Computed values

Calculations on a neutral vacant tellurium site (VTe) (site 1 of 5) in PtSeTe (P3m1) (45-atom cell, from the pure elements) with r2SCAN+D3(BJ) yield a defect formation enthalpy ΔH_f of 1.87 eV.
Calculations on a sheet of Ga3SeS2 (Cm) (1 layer) with TM (remark: doubtful: it includes the strain energy of another functional's geometry) yield a formation energy from the elements of -0.61 eV per atom.
With DFT (r2SCAN), we obtain for the intermetallic CuGaAl (100) surface (P4/nmm) (22.4 Å film) a γ_surf of 1.29 J/m².
With DFT (r2SCAN), we obtain for a neutral vacant silver site (VAg) in Ag2PO4 (I4/mmm) (28-atom cell) an average outward breathing displacement of the defect's nearest neighbours of 0.135 Å and a max. displacement of host atoms of 0.170 Å.
Calculations on the hafnium tantalum selenide Hf2TaSe6 (R-3) with r2SCAN+D3(BJ) yield a D(E) averaged from about 0.2 eV below to about 0.2 eV above E_F of 0.404 states/eV per atom.
Calculations on TiRuSi (Pnma) with DFT (PBEsol) yield a D(E) averaged from about 0.4 eV below to about 0.4 eV above E_F of 0.594 states/eV per atom.
With PET-OMat-S (machine-learned potential), we obtain for a bismuth dopant on a hafnium site (BiHf) in hafnium zirconium titanium telluride HfZrTiTe6 (P3m1) (1 in 4) (remark: doubtful: it includes the strain energy of another functional's geometry) an energy of substitution of 2.78 eV.
Calculations on intermetallic MgIrAgIn (F-43m) with DFT (LDA) yield a D(E) averaged from about 0.2 eV below to about 0.2 eV above E_F of 0.404 states/eV per atom and an avg. Fermi velocity v_F of 7.848 10⁵ m/s.
Calculations on the (11-20) surface of Ti3Ru4Zn (R-3m) (4.3 Å film) with DFT (PBEsol) yield a work function Φ of 4.60 eV.
Calculations on the (100) surface of stannite Cu2HgSiTe4 (I-42m) (12.2 Å film) with HSE12 yield a computed bandgap of 0.50 eV.
With DFT (PBEsol), we obtain for a magnesium dopant on a nickel site (MgNi) in δ-Ni2Al3 (P-3m1) (1 in 12) an a of 4.038 Å, a c lattice constant of 4.922 Å, an average nearest-neighbor distance at the 11-coordinate dopant site of 2.665 Å and a per-atom volume change ΔV/V_0 of 3.084 %.
Calculations on a neutral vacant palladium site (VPd) in intermetallic PdCu (R-3m) (32-atom cell, Pd-rich) with r2SCAN+rVV10 yield a defect formation enthalpy ΔH_f of 1.71 eV.
Calculations on the Ga4BP4Sb (11-20) surface (R3m) (5.7 Å film) with hybrid DFT (HSE06) (remark: doubtful: it includes the strain energy of another functional's geometry) yield a γ_surf of 0.47 J/m².
With DFT (r2SCAN), we obtain for a neutral vacant hydrogen site (VH) (1-fold site) in KH3Cu2P2O8F2 (C2/m) (36-atom cell) an average outward breathing displacement of the defect's nearest neighbours of 0.004 Å and a max. displacement of host atoms of 0.423 Å.
With DFT (PBEsol), we obtain for the (0001) surface of CrCo3 (P63/mmc) (7.8 Å film) (remark: doubtful) a computed bandgap of 0.00 eV.
Calculations on the (11-20) face of calcium copper arsenide CaCu2As2 (P-3m1) (4.0 Å film) with hybrid DFT (HSE06) yield a D(E) averaged from about 0.2 eV below to about 0.2 eV above E_F of 0.434 states/eV per atom.
Calculations on the (110) face of copper gallium germanide CuGaGe (F-43m) (10.2 Å film) with hybrid DFT (HSE06) yield a computed bandgap of 0.00 eV.
Calculations on intermetallic ZrTiAg (I4mm) with DFT (LDA) (remark: doubtful: it includes the strain energy of another functional's geometry) yield a formation energy from the elements of -0.07 eV per atom.
Calculations on the (101) surface of YB4 (P4/mbm) (5.2 Å film) with hybrid DFT (HSE06) (remark: doubtful: it includes the strain energy of another functional's geometry) yield a γ_surf of 2.46 J/m².
With rVV10, we obtain for AsS2 (P21) a computed largest eigenvalue gap in the neighborhood of the Fermi level of 1.127 eV and a computed E_LUMO − E_HOMO of 1.127 eV.
With DFT (r2SCAN), we obtain for ordered In0.5Sc0.5N (Pmc21) an a of 3.555 Å, a length of lattice vector b of 6.127 Å, a c lattice constant of 5.514 Å, a theoretical density of 5.193 g/cm³, an average nearest-neighbour interatomic distance of 2.119 Å and a shortest interatomic distance of 2.104 Å.
Calculations on ordered Ta0.5Nb0.5W2 (P-1) with DFT (r2SCAN) yield a formation energy from the elements of -0.08 eV per atom.
Calculations on a lead dopant on an indium site (PbIn) (6-fold site) in a sheet of indium selenide In3Se4 (1 in 12) with DFT (r2SCAN) yield a D(E) averaged from about 0.4 eV below to about 0.4 eV above E_F of 0.181 states/eV per atom.
Calculations on a neutral tin self-interstitial (Sn_{i}) in intermetallic AgAuSn (F-43m) (24-atom cell) with DFT (r2SCAN) yield a max. displacement of host atoms of 0.165 Å.